Simulation summary

Crystal; System; Method; Remark; F 1s XPS chemical shift referenced to the F atom bonded to Si in the free SiF4 molecule [eV]
aminated monoclinic HfO2(001), with 3.8 bridging NH2 and 3.8 bridging OH per nm²; F atom (bonded to Si, and to Hf of the surface) of intact adsorbed SiF4, coverage 0.95 per nm²; PBEsol ΔSCF on r2SCAN+rVV10 geometries; "not checked against measurements; the surface is metastable, as it has a lower form"; -4.60